compound  system  method  remark  q_ads (Bader, net) [e]  adsorbate-induced shift of the vacuum level [eV]
AlCl3 adsorbed on amorphous SiO2 with 2.1 OSiMe3 and 2.1 OH per nm²  coverage 0.69 per nm², intact  r2SCAN+rVV10  distant slab atoms move, so it may depend on the cell's size; one small patch, and a learned potential made the glass; the surface is metastable, as it has a lower form  0.03  -0.05